tetragonal TlLa₅S₈ in #82 | r2SCAN | bulk modulus 67 GPa
orthorhombic BaSbO₂Cl in #63 | r2SCAN | bulk modulus 48 GPa
hexagonal Pr₃UO₆Cl₃ in #176 | r2SCAN | bulk modulus 91 GPa
tetragonal La₂Ru₂GeSi in #99 | r2SCAN | bulk modulus 72 GPa
rhombohedral Zn₂Al₃CrO₈ in #166 | r2SCAN+U | bulk modulus 208 GPa
monoclinic Sr₂PdP₂ in #12 | r2SCAN | bulk modulus 64 GPa
rhombohedral AgScTe₂ in #160 | r2SCAN+rVV10 | bulk modulus 54 GPa
trigonal Ba₃MnTi₂O₉ in #164 | r2SCAN+U | bulk modulus 177 GPa
Mg3Rh4Al in R-3m | r2SCAN | bulk modulus 148 GPa
tetragonal Ta₅W₄ in #139 | r2SCAN | bulk modulus 245 GPa
tetragonal MgPd₆Cu in #123 | r2SCAN | bulk modulus 160 GPa
orthorhombic Ag₃Sn in #25 | r2SCAN | bulk modulus 84 GPa